Computed values

amorphous mixed oxide of indium, gallium and zinc in the atomic proportions 1:1:2, Ga atom (bonded to 4 O; 3.67 Å from the defect) at interstitial H (charge -1; as H on metal; nearest metals Zn at 1.8 Å, Zn at 1.8 Å, Zn at 2.5 Å, Zn at 2.7 Å and In at 3.0 Å)
functional: DFT (r2SCAN)
remark: not checked against measurements; a learned potential made the glass; usually not the lowest form at this charge; without the cell's charged background, about 0.2 eV higher per unit of positive charge; with the core hole its sign may differ
ΔEB(Ga 1s, initial state) with respect to the pristine-film Ga average: -0.09 eV
Ga 1s binding energy shift in the initial-state approximation, relative to the same atom without the defect: -0.02 eV